Simulation summary

According to PBE0-D3(BJ), the gas-phase reaction MgCp(vinyl) → MgCp + vinyl has a d_reactant(Mg-C), leaving ligand of 2.067 Å, a total bond order to the leaving ligand (Wiberg-Mayer analysis) of 0.55, a reciprocal of the compliance constant of the bond that breaks of 174 N/m, a net charge on the dissociating ligand in the undissociated reactant from Bader analysis of -0.79 e and a non-ZPE-corrected dissociation energy to fragments in their unrelaxed geometries of 326 kJ mol⁻¹.